Computed values

| Formula | Space group | Case | Theory | Remark | Result |
|---|---|---|---|---|---|
| C2Hf4SbZn | P-6m2 | niobium substitutional on hafnium (site 1 of 2), 1/16 substitution | GGA-PBEsol | - | density of states within about 0.4 eV of the Fermi energy 0.481 states/eV per atom |
| FeO6RaTe | P312 | neutral native iron interstitial, 27-atom supercell | HISS | doubtful: the run may have ended in a false, metastable or unconverged electronic or spin state | computed largest Eg near the Fermi energy 2.437 eV; computed electronic gap between occupied and empty levels 0.000 eV; total magnetization of the cell 12 Bohr magnetons; highest spin moment of any atom 3.585 Bohr magnetons |
| F11Hf2NaV | C2/m | neutral fluorine vacancy (site 1 of 5), 30-atom supercell | GGA-PBEsol | - | computed largest Eg near the Fermi energy 5.188 eV; computed electronic gap between occupied and empty levels 0.644 eV |
| AsB2P | P-4m2 | - | QSGW | - | computed Eg 1.92 eV |
| Co2CrIr | Cmcm | - | PET-OMat-S (machine-learned potential) | without LO-TO splitting | ω_max(Γ) 273 cm⁻¹ |
| Ge2In3RuY3(10-10) slab | P-62m | film 18.8 angstroms in thickness | GGA-PBEsol | - | density of states within about 0.2 eV of the Fermi energy 0.539 states/eV per atom |
| AgGeSc(11-20) slab | P-6m2 | film 4.3 angstroms in thickness | HSE06 hybrid DFT | - | density of states within about 0.2 eV of the Fermi energy 0.456 states/eV per atom |
| AuIn2La3Mg3 | P31m | neutral indium vacancy, 27-atom supercell | AM05 | - | density of states within about 0.4 eV of the Fermi energy 0.854 states/eV per atom |